First-principles data

Task: estimate the transition-state theory on RPBE//r2SCAN+rVV10 result for the reaction Si3H8(g) → Si2H5* + SiH3* (dissociative adsorption) at two neighbouring rebonded atoms at a step's foot (bare Si and bare Si) on otherwise H-passivated Si(001)-2×1 surface with rebonded SB steps (4.73 nm² slab cell) (remark: r2SCAN+rVV10 missed its lab check on barriers; a barrierless path may exist).
Answer: log10(rate/s⁻¹) per free site from the gas at 1 Torr, 400 °C -3.3, log10(rate/s⁻¹) per free site from the gas at 1 Torr, 600 °C -2.3, log10(rate/s⁻¹) per free site from the gas at 1 Torr, 800 °C -1.6 and log10(rate/s⁻¹) per free site from the gas at 1 Torr, 1000 °C -1.1

Task: estimate the transition-state theory on rev-vdW-DF2//r2SCAN+rVV10 result for the etch step (*O)SiF3 + Cl2(g) → *OCl + SiClF3(g) (Cl2 breaking the last Si-O back bond; once the site has reacted with 1 HF) on α-quartz SiO2(0001) slab at a geminal hydroxyl coverage of 9.7 OH/nm² (periodic slab with a lateral area of 1.44 nm²) (remark: r2SCAN+rVV10 missed its lab check on barriers; a lower path may exist).
Answer: log10(r/s⁻¹) for barrier crossing per vacant site from the gas at 1 Torr and 25 °C -42.4, log10(r/s⁻¹) for barrier crossing per vacant site from the gas at 1 Torr and 250 °C -23.5, log10(r/s⁻¹) for barrier crossing per vacant site from the gas at 1 Torr and 600 °C -13.3, base-10 logarithm of the first-order rate constant in s⁻¹ for reaction of the adsorbed reactant at 25 °C -35.4 and base-10 logarithm of the first-order rate constant in s⁻¹ for reaction of the adsorbed reactant at 250 °C -15.5